Calculated properties

zinc-blende GaP, Mg(Ga)–Mg(Ga), charge -1, spin 1/2, about C2v symmetry, nucleus: P with 4 Ga at 2.36 to 2.37 Å, 7.71 Å from the atom with the most spin, mean of 2 alike / PBEsol on HSE06 geometries (remark: probably depends on the cell's size; the isotropic part lacks core polarization; in a test radical the isotropic part was over 25% off the all-electron value) / A_iso(³¹P): 8.04 MHz / dipolar ³¹P hyperfine coupling T (A∥ = A_iso + 2T): 10.0 MHz
zinc-blende InP (F-43m), Cd on In's site next to Cd on In's site, charge -1, spin 1/2, about C2v symmetry, nucleus: P with 2 In at 2.52 Å and 2 Cd at 2.60 Å, with the most spin / PBEsol on HSE06 geometries (remark: probably depends on the cell's size; the isotropic part lacks core polarization; in a test radical the isotropic part was over 25% off the all-electron value) / A_iso(³¹P): 34.6 MHz / dipolar ³¹P hyperfine coupling T (A∥ = A_iso + 2T): 62.7 MHz